DFT results

compound  space group  system  theory  result
niobium monoxide  #221  substitutional W impurity at the Nb site (WNb), with 8.33% tungsten  DFT-r2SCAN  a 4.208 Å; ⟨d⟩ from the doped site to its 4 NNs 2.073 Å; atomic volume change ΔΩ/Ω_0 -0.700 %
rhombohedral molybdenum diboride  -  substitutional Co impurity at the Mo site (CoMo), 1 out of 8  DFT-r2SCAN  a 3.003 Å; unit-cell edge length c 20.78 Å; ⟨d⟩ from the doped site to its 10 NNs 2.331 Å; atomic volume change ΔΩ/Ω_0 -1.113 %
CdCN2  R-3m  Ge substituting for Cd, 1 in 16  DFT-HSE06  a 3.571 Å; unit-cell edge length c 14.50 Å; ⟨d⟩ from the doped site to its 6 NNs 2.400 Å; atomic volume change ΔΩ/Ω_0 0.121 %
HfZrV2Se8  #12  -  r2SCAN+D3(BJ)  a 13.70 Å; cell length b 3.596 Å; unit-cell edge length c 12.48 Å; density 6.075 g cm⁻³; mean NN distance 2.563 Å; conventional unit cell angle β 116.9 degrees
CdZnSiO4  Cm  Sb substituting for Zn (3-fold site), 1 in 4  DFT-r2SCAN  a 10.43 Å; cell length b 5.590 Å; unit-cell edge length c 6.564 Å; ⟨d⟩ from the doped site to its 3 NNs 2.074 Å; atomic volume change ΔΩ/Ω_0 1.920 %
In5Ga2P4As3  #8  substitutional Sn impurity at the In site (SnIn) (site 5 of 5), 1 out of 10  DFT-r2SCAN  a 18.10 Å; cell length b 4.158 Å; unit-cell edge length c 10.21 Å; ⟨d⟩ from the doped site to its 4 NNs 2.626 Å; atomic volume change ΔΩ/Ω_0 1.128 %
In6GaP7  #44  substitutional Pb impurity at the In site (PbIn) (site 3 of 3), 1 out of 12  DFT-r2SCAN  a 4.148 Å; cell length b 29.08 Å; unit-cell edge length c 5.885 Å; ⟨d⟩ from the doped site to its 4 NNs 2.713 Å; atomic volume change ΔΩ/Ω_0 1.761 %
Al5As3Sb2  Cm  -  DFT-r2SCAN  a 7.180 Å; cell length b 20.83 Å; unit-cell edge length c 4.153 Å
Sr2As  I4/mmm  -  DFT-r2SCAN  a 4.843 Å; unit-cell edge length c 16.86 Å
Hf2Zn  #139  substitutional Ta impurity at the Hf site (TaHf), 1 out of 18  DFT-r2SCAN  a 3.229 Å; unit-cell edge length c 11.13 Å; ⟨d⟩ from the doped site to its 12 NNs 3.030 Å; atomic volume change ΔΩ/Ω_0 -0.888 %
Sc4CN  #10  -  DFT-PBEsol  a 5.530 Å; cell length b 3.226 Å; unit-cell edge length c 5.604 Å
SbAlTe3  #2  substitutional Sn impurity at the Sb site (SnSb), 1 out of 6  DFT-r2SCAN  a 4.061 Å; cell length b 8.196 Å; unit-cell edge length c 10.98 Å; ⟨d⟩ from the doped site to its 6 NNs 3.184 Å; atomic volume change ΔΩ/Ω_0 -1.075 %
V6RhGa  #200  substitutional Fe impurity at the Rh site (Fe_Rh), 1 out of 4  DFT-r2SCAN  a 4.729 Å; ⟨d⟩ from the doped site to its 12 NNs 2.591 Å; atomic volume change ΔΩ/Ω_0 -1.083 %
Zr2Pd2InSb  #122  -  DFT-r2SCAN  a 6.352 Å; unit-cell edge length c 12.75 Å
HfZr5Ru4  #123  substitutional Pt impurity at the Ru site (PtRu) (site 1 of 2), with 25% platinum  DFT-r2SCAN  a 3.277 Å; unit-cell edge length c 17.32 Å; ⟨d⟩ from the doped site to its 8 NNs 2.875 Å; atomic volume change ΔΩ/Ω_0 1.499 %
perovskite strontium ferrate(IV)  -  substitutional Al impurity at the Fe site (AlFe), 1 out of 8  DFT-r2SCAN  a 3.815 Å; ⟨d⟩ from the doped site to its 6 NNs 1.932 Å; atomic volume change ΔΩ/Ω_0 -0.877 %
Ga6P2AsSb3  #156  -  DFT-r2SCAN  a 4.128 Å; unit-cell edge length c 20.24 Å
Ru2Al3  #139  substitutional Au impurity at the Ru site (AuRu), 1 out of 18  DFT-r2SCAN  a 3.079 Å; unit-cell edge length c 14.36 Å; ⟨d⟩ from the doped site to its 14 NNs 2.833 Å; atomic volume change ΔΩ/Ω_0 0.739 %
Sr2Pd5P2  #123  -  DFT-r2SCAN  a 4.263 Å; unit-cell edge length c 8.880 Å
Sn2Ge5Si9  P1  Ga substituting for Sn (next to 2 Ge and 2 Si), 1 in 4  DFT-r2SCAN  a 3.936 Å; cell length b 8.942 Å; unit-cell edge length c 10.53 Å; ⟨d⟩ from the doped site to its 4 NNs 2.420 Å; atomic volume change ΔΩ/Ω_0 -1.540 %
BaCaPb  #129  -  DFT-r2SCAN  a 5.314 Å; unit-cell edge length c 8.452 Å; density 5.352 g cm⁻³; mean NN distance 3.360 Å; shortest nearest-neighbor distance 3.268 Å
RuI3  P-31m  Sn substituting for Ru, 1 in 6  r2SCAN+rVV10  a 6.921 Å; unit-cell edge length c 6.555 Å; ⟨d⟩ from the doped site to its 6 NNs 2.898 Å; atomic volume change ΔΩ/Ω_0 4.844 %
In2GaBP4  #6  -  DFT-r2SCAN  a 6.679 Å; cell length b 3.861 Å; unit-cell edge length c 6.781 Å
Y3Au2Al7  #166  -  DFT-r2SCAN  a 5.537 Å; unit-cell edge length c 26.07 Å